DFT results

Compound, Case, Functional, Remark, Result
corundum (aluminum(III) oxide), "Cl on the O site neighboring Cl on the O site, charge 0", DFT (r2SCAN), "such values missed their lab check, which had only other elements", initial-state Al 2p binding-energy shift from the perfect crystal (one atom 1.6 Å from the defect's centre) -1.72 eV; initial-state Al 2p binding-energy shift from the perfect crystal (one atom 2.6 Å from the defect's centre) 0.34 eV; initial-state Al 2p binding-energy shift from the perfect crystal (one atom 2.7 Å from the defect's centre) 0.24 eV; initial-state Al 2p binding-energy shift from the perfect crystal (one atom 3.0 Å from the defect's centre) 0.13 eV; initial-state Al 2p binding-energy shift from the perfect crystal (one atom 3.3 Å from the defect's centre) 0.30 eV; initial-state Al 2p binding-energy shift from the perfect crystal (one atom 3.6 Å from the defect's centre) 0.17 eV
wurtzite aluminium nitride, "Os on the Al site, charge +1", DFT (r2SCAN), "such values missed their lab check, which had only other elements", initial-state Al 2p binding-energy shift from the perfect crystal (mean over 3 atoms 2.9 Å from the defect's centre) 0.56 eV; initial-state Al 2p binding-energy shift from the perfect crystal (mean over 6 atoms 3.2 Å from the defect's centre) 0.52 eV; initial-state Al 2p binding-energy shift from the perfect crystal (one atom 3.3 Å from the defect's centre) 0.43 eV; initial-state Al 2p binding-energy shift from the perfect crystal (one atom 4.7 Å from the defect's centre) 0.72 eV